{"formula": "interstitial F at the Σ11 (113)[1-10] symmetric tilt grain boundary in L12 Al3Sc", "case": "one solute atom per 1.11 nm²", "xc": "r2SCAN", "remark": "not checked against measurements", "effect of solute on work of separation, per solute atom, Rice-Wang (positive = cohesion-enhancing, negative = embrittling), without solute rearrangement to other surface sites [eV]": -1.51, "change in work of separation per unit area (solute left in its as-cleaved position) [J m⁻²]": -0.22, "energy to move an interstitial solute from bulk Al3Sc to the free surface, solute as found on cleavage (negative if bound) [eV]": -2.84}
{"formula": "Ge(100)-(2×1), with one H on each dimer atom", "case": "etch step (*Ge)2(*GeH)GeF + H2O(g) → (*Ge)2GeF(OH) + *GeH2 (H2O breaking the Ge-Ge dimer bond), 1.28 nm² cell", "xc": "HSE06-D3(BJ)//r²SCAN+rVV10 with a ωB97M-V cluster correction", "remark": "r2SCAN+rVV10 missed its lab check on barriers", "intrinsic activation barrier (referenced to the adsorbed reactants) [eV]": 1.14, "relative TS energy (separated reactants = 0) [eV]": 0.79, "Ea,rev [eV]": 1.10}
{"formula": "amorphous gallium zinc oxide with an atomic Ga:Zn ratio of 1:2", "case": "Zn atom (with a share of the trapped electrons; neighbours O at 1.98, 2.04 and 2.04 Å; nearest metal Zn at 2.49 Å; 1.51 Å from the defect) at an O vacancy (charge 0; the missing O was bonded to 4 Zn; nearest metals Zn at 1.5 Å, Zn at 1.5 Å, Zn at 1.8 Å, Ga at 2.9 Å and Zn at 3.0 Å)", "xc": "r2SCAN", "remark": "such values missed their lab check; a learned potential made the glass", "C_Q (e²qQ/h) of ⁶⁷Zn [MHz]": 8.5, "asymmetry parameter of the nuclear quadrupole interaction": 0.61}
{"formula": "gas-phase dissociative ionization e⁻ + SiMe3(CH2tBu) → SiMe3⁺ + CH2tBu + 2 e⁻", "xc": "r²SCAN-D4//ωB97X-D3(BJ)", "remark": "not checked against measurements", "0 K thermochemical threshold energy [eV]": 9.70}
{"formula": "wurtzite GaN", "sg": "P63mc", "case": "F on N's site, charge +1, spin 1/2, about Cs symmetry, nucleus: N with 4 Ga at 1.90 to 1.98 Å, 3.29 Å from the atom with the most spin", "xc": "r²SCAN on HSE06 geometries", "remark": "this charge is never the stable one", "¹⁴N nuclear quadrupole coupling constant [MHz]": 0.47, "site spin magnetisation (Voronoi-cell integration) [electrons]": 0.015}
{"formula": "In(EtCp) adsorbed on hydroxylated α-Al2O3(0001), with 15.3 bridging OH per nm²", "case": "intact molecule, surface coverage 0.73 nm^-2", "xc": "r²SCAN+rVV10", "adsorbate charge state from Bader charge analysis (net charge, electron gain negative) [e]": 0.03, "E_vac(after adsorption) − E_vac(before adsorption) [eV]": 0.37}
{"formula": "H interstitial at the a-SiO2/a-InGaZnO4 interface, structural model 2", "case": "z = 5.0 Å into a-InGaZnO4 (z = 0 at interface 1), nearest bonded atoms 1 O at q = +1 and 2 In at q = -1", "xc": "r2SCAN", "remark": "one site in one model; shallow levels aren't counted", "stable charge state across the a-InGaZnO4 band gap [e]": 1}
{"formula": "pair of neutral Ar and I atoms in vacuum", "case": "lowest-energy spin-unrestricted solution found", "xc": "scalar-relativistic Hartree-Fock", "remark": "unlike r2SCAN's", "2M_S at R = 0.25 Å": 3, "2M_S at R = 0.4 Å": 3, "2M_S at R = 0.45 Å": 3}
{"formula": "K", "sg": "No. 229", "case": "at the r2SCAN equilibrium geometry", "xc": "PBEsol + Boltzmann transport with a constant relaxation time", "remark": "the same calculation in r2SCAN missed its lab check on Hall coefficients for a constant mean free path", "normal Hall coefficient at 295 K (low field, negative for n-type conduction) [×10⁻¹⁰ m³/C]": -4.78}
{"formula": "dried amorphous SiO2, with strained, exposed Si and 1.4 free OH per nm²", "case": "reaction MoOCl4 → MoOCl2* + Cl* + Cl* (in which further bonds part too, opening one of the surface's Si-O bonds), 1.45 nm² cell", "xc": "HSE06-D3(BJ)//r²SCAN+rVV10", "remark": "not checked against measurements; one patch of a glass that a learned potential made; other bonds change too; the slab has a lower form", "reaction energy from the separated reactants to the adsorbed products [eV]": -3.96}
{"formula": "gaseous SiMe3(NCO)", "case": "name: (isocyanato)trimethylsilane", "xc": "PBE0-D3(BJ)//ωB97X-D3(BJ)", "remark": "not checked against measurements", "vertical ionization potential [eV]": 9.98, "adiabatic ionisation energy [eV]": 9.49}
{"formula": "amorphous indium zinc oxide with an atomic In:Zn ratio of 1:5", "case": "O atom (bonded to 3 In and 1 Zn at 2.14 to 2.26 Å), quenched, defect-free, sample ID 2", "xc": "LAK on r²SCAN geometries", "remark": "such values missed their lab check; a learned potential made the glass", "NQCC C_Q for ¹⁷O [MHz]": 3.14}